{"compound": "Na₂LiLu₃Rh₃Sb₃", "space_group": "Imm2, No. 44", "method": "WC", "remark": "doubtful: it includes the strain energy of another functional's geometry", "energy of mixing from LiLuRhSb and NaLuRhSb in the F-43m structure [meV/atom]": 4.218}